Simulation summary

Crystal  Space group  Functional  net spin moment [μB per atom]
BaCaBe4N4  Cccm  r2SCAN+rVV10  0.00